r2SCAN+rVV10 predicts that the (110) surface of Fe2Ge in No. 139 (10.8 Å thick film) (remark: doubtful: it includes the strain energy of another functional's geometry) has a surface energy γ of 1.29 J/m².
r2SCAN+SOC predicts that the (100) surface of Zr2AuAg in I4/mmm (10.6 Å film) (remark: doubtful: it includes the strain energy of another functional's geometry) has a surface energy γ of 1.51 J/m².
PET-OMat-S (machine-learned potential) predicts that the (100) surface of CoPd2 in C2/m (14.5 Å film) has a surface energy γ of 1.85 J/m².
HISS gives the (001) surface of Ti3Zn2O in P4132 (8.4 Å film) (remark: doubtful: it includes the strain energy of another functional's geometry) a surface energy γ of 2.02 J/m².
PBEsol predicts that the (010) surface of O7Ti2V2 in No. 2 (10.0 Å thick film) has a surface energy γ of 0.89 J/m².
HSE12 gives the (11-20) surface of ordered Rb0.5K0.5ZnP in No. 164 (4.0 Å thick film) (remark: doubtful: it includes the strain energy of another functional's geometry) a surface energy γ of 0.42 J/m².
PET-OMat-S (machine-learned potential) gives the (110) surface of HfMnRhTi in No. 99 (8.7 Å thick film) a surface energy γ of 2.10 J/m².
PET-OMat-S (machine-learned potential) gives the (110) surface of AlIrPdZr in No. 216 (6.7 Å thick film) a surface energy γ of 1.37 J/m².
HSE06 gives the (110) surface of ZnO in I4cm (4.5 Å film) a surface energy γ of 1.08 J/m².
HSE06 gives the (010) surface of InPt2Y in No. 11 (8.7 Å thick film) (remark: doubtful: it includes the strain energy of another functional's geometry) a surface energy γ of 1.35 J/m².
PET-OMat-S (machine-learned potential) gives the (100) surface of UFe4Sn2 in P42/mnm (7.1 Å film) a surface energy γ of 1.10 J/m².
PBEsol predicts that the (11-20) surface of Ta2CN in P-6m2 (4.5 Å film) has a surface energy γ of 3.22 J/m².
PET-OMAD-S (machine-learned potential) predicts that the (100) surface of GeLi2S4Sr in No. 121 (13.0 Å thick film) has a surface energy γ of 0.43 J/m².
r2SCAN predicts that the (10-10) surface of CaIrSn in No. 189 (6.2 Å thick film) has a surface energy γ of 1.13 J/m².
PET-OMat-S (machine-learned potential) predicts that the (110) surface of NbTaVW in No. 216 (4.5 Å thick film) has a surface energy γ of 2.35 J/m².
rMS-RPBEl gives the (100) surface of ScFeSi in P4/nmm (9.7 Å film) (remark: doubtful: it includes the strain energy of another functional's geometry) a surface energy γ of 2.01 J/m².
r2SCAN predicts that the (100) surface of U2Pt2In in P4/mbm (3.8 Å film) (remark: not the ground state; doubtful: it includes the strain energy of another functional's geometry) has a surface energy γ of 1.58 J/m².
HSE06 gives the (10-10) surface of Au2CuNi3Sn6 in No. 162 (18.3 Å thick film) (remark: doubtful: it includes the strain energy of another functional's geometry) a surface energy γ of 1.07 J/m².
vdW-DF3-opt1 predicts that the (010) surface of CNbV2 in No. 63 (8.8 Å thick film) (remark: doubtful: it includes the strain energy of another functional's geometry) has a surface energy γ of 3.16 J/m².
r2SCAN predicts that the (10-10) surface of GdInPt2 in No. 194 (3.9 Å thick film) (remark: doubtful: it includes the strain energy of another functional's geometry) has a surface energy γ of 1.66 J/m².
LDA gives the (110) surface of Ba2IrAuGe in P4/nmm (4.3 Å film) (remark: doubtful: it includes the strain energy of another functional's geometry) a surface energy γ of 0.96 J/m².
LDA gives the (100) surface of BaSi2Zn2 in No. 139 (4.4 Å thick film) (remark: doubtful: it includes the strain energy of another functional's geometry) a surface energy γ of 0.98 J/m².
PET-MAD-S 1.6 (machine-learned potential) predicts that the (110) surface of PbS2SeSn2 in No. 36 (11.3 Å thick film) (remark: doubtful: the cell's symmetry or starting geometry may have kept it from a lower structure) has a surface energy γ of 0.09 J/m².
SevenNet-l3i5 (machine-learned potential) gives the (101) surface of HfO2 in P42/nmc (11.7 Å film) a surface energy γ of 1.07 J/m².